α-quartz SiO2(0001) with 9.7 F per nm², recoil ejection of SiF2 from the surface, kick along the outward normal to the group SiF2 as a whole, which has 2 Si-O bonds to the surface and whose Si lies 1.29 Å below the highest atom, 1.44 nm² cell at 0 K, one trajectory after a recoil of 17.83 eV, the departing fragment being the kicked atoms with any ligands that hung on them, less any that have broken away by r2SCAN molecular dynamics (remark: may be off, as the trajectory didn't conserve energy well) → inward force on the departing fragment at 7.5 fs 8.28 eV/Å, inward force on the departing fragment at 16.46 fs 9.39 eV/Å, inward force on the departing fragment at 26.15 fs 9.30 eV/Å, inward force on the departing fragment at 42.21 fs 6.28 eV/Å, inward force on the departing fragment at 79.44 fs -1.04 eV/Å, inward force on the departing fragment at 157.06 fs -1.02 eV/Å
clean (0001) surface of ruthenium, band of the C-H stretch of CH3 bonded to N (the 2nd highest in wavenumber of 3 such; one mode per cell) at the reacting site after the step SiMe3* → SiMe2* + Me* (earlier: SiMe3(NMe2) dissociates at its bond to NMe2), 1.0 nm² cell by rev-vdW-DF2 (remark: not checked against measurements; the product may have lower forms) → IR intensity per cell with the field normal to the surface 0.1 km/mol
gaseous SiMe3(NC4H8), name: trimethyl(pyrrolidino)silane by G0W0@ωB97X-D3(BJ)//ωB97X-D3(BJ) → EB of occupied level 13 (numbered from the HOMO, degenerate levels grouped) 17.1 eV, EB of occupied level 14 (numbered from the HOMO, degenerate levels grouped) 19.1 eV, EB of occupied level 15 (numbered from the HOMO, degenerate levels grouped) 19.3 eV
P diffusing along the Σ11 (113)[1-10] STGB of fcc Cu by RPBE (remark: the same calculation in r2SCAN missed its lab check) → P_Cu–V_Cu pair migration barrier along [1-10] 0.50 eV, P_Cu–V_Cu pair migration barrier along [33-2] 0.69 eV, Em of the P interstitial/interstitialcy along [1-10] 1.34 eV, Em of the P interstitial/interstitialcy along [33-2] 1.43 eV
F-modified Si(100) (13.5 F nm⁻² added to the bare p(2×2) buckled-dimer reconstruction), one impact of a neutral 25 eV He atom, incident along the normal, aimed at a point 0.1 Å from the highest Si atom, on a line that passes 1.30 Å from F 0.8 Å above the top and 1.50 Å from F 0.6 Å above the top, slab at 0 K by RPBE molecular dynamics (remark: not checked against measurements; the pseudopotentials make the closest collision's repulsion too low; one trajectory, not a mean) → reflected He kinetic energy 16.41 eV, E_f/Ei of the scattered He 65.6 %
zinc- and germanium-codoped wurtzite AlN, with 12.5% and 12.5% of cation sites occupied, respectively, stress-free, one quasi-random Al36Zn6Ge6N48 cell, uniform polarization reversal through the layered hexagonal structure by r²SCAN (remark: not checked against measurements) → ferroelectric switching energy barrier 307.9 meV per formula unit, end-point energy difference of the switching path (final minus initial) at fixed dopant arrangement -3.6 meV per formula unit, Ps = ΔP/2 along the c axis 135.3 μC cm⁻²
GaN (gallium nitride), interstitial Rh, charge +3, atom: N with 4 Ga at 2.01 to 2.05 Å and 1 Rh at 2.21 Å, 2.2 Å from the defect by HSE06 ΔSCF on r2SCAN geometries (remark: such values missed their lab check) → N 1s core-level binding energy shift from the defect-free crystal 1.83 eV
gaseous Ti(vinyl)(NMe2)3, name: tris(dimethylamido)(vinyl)titanium by ωB97X-D3(BJ) → zero-point energy EZP 7.852 eV
reaction Ni(dmap)* + H* → Ni* + Hdmap* on Al-terminated Ni2Al3(10-11), Hdmap: 1-dimethylamino-2-propanol, dmap: 1-dimethylamino-2-propoxide by harmonic transition-state theory on optB88-vdW//rev-vdW-DF2 (remark: the same calculation in rev-vdW-DF2 missed its lab check on barriers; the saddle is only one stage's, and another may be higher; DFT didn't follow the whole path) → 200 °C forward rate constant per site at unit coverages, log10(k/s⁻¹) -11.0, 300 °C forward rate constant per site at unit coverages, log10(k/s⁻¹) -6.7, 400 °C forward rate constant per site at unit coverages, log10(k/s⁻¹) -3.8, 300 °C reverse rate constant per site at unit coverages, log10(k/s⁻¹) 12.2
wurtzite Zn₀.₆₇Mg₀.₃₃O doped with Na on 8.33% of cation sites and charge-compensated by vacancies on 4.17% of the O sites, stress-free, one quasi-random Zn28Mg16Na4O46 cell by GGA-PBEsol (remark: not checked against measurements) → c-axis longitudinal acoustic velocity with piezoelectric stiffening 6.27 km s⁻¹
HfSiO4 (I41/amd), Y on Hf's site next to a vacancy of O, in its lowest form at each charge by r²SCAN (remark: the pair may not be bound; the supercell may bias an open shell's anisotropy; not checked against measurements) → strain derivative of the defect formation energy, dE_f/dε, for biaxial tension in the (001) plane, q = -2, EF at the VBM -84 meV/%, rate of change of the formation energy with uniaxial-stress tensile strain along [100], q = -2, Fermi energy at the valence band edge, lowest value over orientations -78 meV/%, strain coefficient of the formation energy (tension positive) for uniaxial loading along [100] with free lateral relaxation, most positive over orientations, charge -2, Fermi level at EV -1 meV/%
NiSi (nickel monosilicide) (No. 62), freestanding 1.28-nm-thick (100)-oriented thin film, 20 atomic layers, both faces Si-terminated and cut 0.87 Å above the next Ni layer, with 5.4 O atoms/nm² adsorbed in an ordered layer on the top face by PBEsol on rescaled r2SCAN geometries (remark: this method missed its lab check on elements' work functions) → average work function of the top and bottom surfaces 5.43 eV
B solute at the Σ9 (114)[1-10] STGB in fcc Ir, interstitial, 0.8 solute atoms per nm² by LAK + Landauer transport (remark: the same calculation in r2SCAN missed its lab check on pure metals' clean boundaries; a lower structure may exist; may not be converged) → added area-specific resistance vs. the undoped boundary -0.020 fΩ m², RA product 0.550 fΩ m², mean reflection coefficient for electrons 52.5 %, Landauer conductance per unit area 0.9556 ×10¹⁵ S/m²
additional N atom in a-Ta₇₅Si₂₅, in one cell, at the most stable site, with nearby atoms Ta 2.09, Ta 2.11, Ta 2.17, Ta 2.18, Ta 2.26, Ta 2.26 Å away by r²SCAN (remark: a learned potential made the glass) → lowest of the three N vibrational frequencies with host atoms fixed 456 cm^-1, N vibrational frequency (host atoms fixed, middle of three modes) 561 cm^-1, nitrogen vibrational wavenumber in the fixed host (highest of three modes) 653 cm^-1
deprotonation of [MoO₂(C₂HO₄)₂(H₂O)] to [MoO₂(C₂H₂O₄)(C₂O₄)(OH)]⁻ and H⁺ in aqueous solution, ligand, in any protonation state: oxalate by ωB97M-V/SMD//B3LYP-D4 with 12 explicit outer waters plus a DLPNO-CCSD(T) correction found without them (remark: the same calculation in ωB97M-V/SMD missed its lab check; the method's mean absolute error on like measurements is 1.9 log units) → ionisation constant pKa at 25 °C -2.4
amorphous In-Ga-Zn oxide (In:Ga:Zn = 2:1:1), In atom (bonded to 6 O; 3.44 Å from the defect) at an O vacancy with one H 3.7 Å away (charge -1; as H on metal; the missing O was bonded to 1 In, 1 Ga and 1 Zn; the metals nearest to the vacant site are In at 2.2 Å, In at 2.6 Å, Ga at 3.3 Å, Zn at 3.6 Å and Ga at 3.8 Å) by r²SCAN (remark: not checked against measurements; a learned potential made the glass; it may ionize in a larger cell; metals trap two of the electrons, and in HSE06 such forms are almost never as stable as charge +1; includes a lasting rearrangement of the glass; without the cell's charged background, about 0.2 eV higher per unit of positive charge; with the core hole its sign may differ) → In 1s XPS binding energy shift (initial-state approximation) referenced to the mean of all In sites in the defect-free film -0.16 eV, In 1s binding energy shift in the initial-state approximation, relative to the same atom without the defect 0.05 eV
Ge (germanium), pair made of Ga on a lattice site and In on a lattice site, net spin 0 μB at charge 0 and 1 μB at charge -1 by DD-r2SCAN (remark: the pair isn't bound at some charges) → mass-weighted displacement ΔQ between charge states 0 and -1 1.63 amu^½ Å, ΔR_max between charge states 0 and -1 0.09 angstrom
CH₃CHCH* → CH₃CCH* + H*, Al/Cu-terminated η2-CuAl(001), axes b < c < a by rev-vdW-DF2 → transition-state C–H bond length for the bond being broken 1.69 angstrom, magnitude of the imaginary vibrational wavenumber at the saddle point, slab kept rigid 769 cm^-1, Q_ads^TS (Bader, net) -1.88 e, zero-point vibrational energy correction to the forward reaction barrier -0.16 eV
4H-SiC (P63mc), B on C's site next to Mg on Si's site, in its lowest form at each charge by r²SCAN (remark: not checked against measurements) → relaxation volume in charge state -1 with the Fermi level at the valence band maximum 11.5 Å^3, relaxation volume of the defect with charge -1, electron chemical potential at the CBM 11.1 Å^3, strain derivative of the defect formation energy, dE_f/dε, for biaxial tension in the (001) plane, q = -1, EF at the VBM -214 meV/%, rate of change of the formation energy with uniaxial-stress tensile strain along [100], q = -1, Fermi energy at the valence band edge, lowest value over orientations -162 meV/%, strain coefficient of the formation energy (tension positive) for uniaxial loading along [100] with free lateral relaxation, most positive over orientations, charge -1, Fermi level at EV -47 meV/%
a free-standing (111) film of 6 cation layers cut from polar orthorhombic (Pca21) HfO2, polar axis c, 1×2 cell, with 2 × (OH⁻ added on the positive face and H⁺ added on the negative face), doped with 2 La for Hf and 1 O vacancy per 90 Å² cell, dopants in the outermost cation layer at the polarization's negative face by r2SCAN+rVV10 (remark: not checked against measurements; includes a lasting rearrangement of the host; sensitive to the arrangement of H) → vacuum-level offset of the doped film minus that of the undoped film (positively polarized surface relative to negatively polarized surface) 0.60 eV
clean (0001) surface of cobalt, W atom (in F5W; bonded to 5 F, and to Co of the surface) of the adsorbed product of the step WF6 → WF5* + F*, coverage 1.19 per nm² by r2SCAN ΔSCF on r2SCAN+rVV10 geometries (remark: not checked against measurements; the product may have lower forms; about the mean of a spin-split line; less sure for a transition metal in a compound) → shift in W 4f7/2 core ionisation energy (binding energy plus adsorbate-free surface work function) relative to tungsten attached to 6 F in WF₆ gas -7.29 eV, tungsten 4f7/2 chemical shift (initial-state part, relative to tungsten bonded to 6 F in WF₆ vapour, after adding the work function of the surface without adsorbates) -2.76 eV, final-state (FS) term of the W 4f7/2 CLS (ref. W bound to 6 F in WF₆ gas, adsorbate-free surface WF added) -4.53 eV
isolated Ir(ads) at step B (triangular microfacet) of Pt(111) by r2SCAN+rVV10 (remark: functionals disagree on its spin; the slab's magnetism may be an artefact) → energy at the lower step edge relative to the terrace -1.171 eV
the reaction AlH(CH3)2* → Al(CH3)2* + H* on Al/Sc-terminated Al3Sc(111) precovered with 8.6 Br per nm², 1.16 nm² cell by r2SCAN+rVV10//rev-vdW-DF2 (remark: the same calculation in rev-vdW-DF2 missed its lab check on clean surfaces' barriers; the layer rearranges into a higher form than its reference, and a lower one may exist; an adsorbed state may be short-lived; the saddle has no imaginary mode on a rigid slab) → Ea,rev (from separately adsorbed products) 0.63 eV
clean AlN(11-20) surface, reaction GaCl3(g) → GaCl2* + Cl* (dissociative adsorption; GaCl2 goes to the Al atom and Cl to the N atom) at two bonded surface atoms (bare Al and bare N), 1.07 nm² cell by rev-vdW-DF2//r2SCAN+rVV10 (remark: r2SCAN+rVV10 missed its lab check on barriers; other bonds change too) → reverse activation energy 0.40 eV